According to r2SCAN, RbNdCr$_2$O$_8$ (P$\bar{3}$m1) has an electron mass (in the ab plane) of 1.6 m_e and an electron mass (along c) of 7.6 m_e.

According to r2SCAN+rVV10, RbNdTe4 (P4/nbm) has an electron mass (in the ab plane) of 0.37 m_e and an electron mass (along c) of 4.9 m_e.

At the r2SCAN level, Rb$_3$AgCr$_2$O$_8$ (P$\bar{3}$m1) shows an electron mass (in the ab plane) of 7.8 m_e and an electron mass (along c) of 17 m_e.

At the r2SCAN level, Na$_3$Y$_2$RhO$_6$ (C2/m) shows an electron mass (along [101]) of 1.4 m_e, an electron mass (along b) of 3.3 m_e and an electron mass (at 2° from [10−1]) of 6.3 m_e.

At the r2SCAN+rVV10 level, Cs2Rb2ZnAs2 (R-3m) shows an electron mass (in the ab plane) of 0.28 m_e and an electron mass (along c) of 0.30 m_e.

At the r2SCAN+rVV10 level, FeTa$_2$S$_6$ (Cm) shows an electron mass (along a) of 1.2 m_e, an electron mass (along b) of 1.9 m_e and an electron mass (normal to the ab plane) of 4.3 m_e.

According to r2SCAN+rVV10, AsPO4 (P21/m) has an electron mass (at 9° from [101]) of 0.96 m_e, an electron mass (at 15° from [10−1]) of 2.6 m_e and an electron mass (along b) of 3.6 m_e.

According to r2SCAN, SrCd$_3$(CO$_3$)$_4$ (R32) has an electron mass (in the ab plane) of 0.53 m_e and an electron mass (along c) of 1.6 m_e.

At the r2SCAN+rVV10 level, C11H15Cl6NO3 (P21) shows an electron mass (along b) of 0.94 m_e.

At the r2SCAN+rVV10 level, Sr$_6$Bi$_2$PN (P2$_1$/c) shows an electron mass (normal to the ab plane) of 0.11 m_e, an electron mass (along b) of 0.15 m_e and an electron mass (along a) of 0.18 m_e.

At the r2SCAN level, CuMgAuO$_4$ (Imma) shows an electron mass (along a) of 0.81 m_e and an electron mass (along b) of 1.2 m_e.

At the r2SCAN+rVV10 level, TlGaSe2 (I4/mcm) shows an electron mass (in the ab plane) of 0.47 m_e and an electron mass (along c) of 0.27 m_e.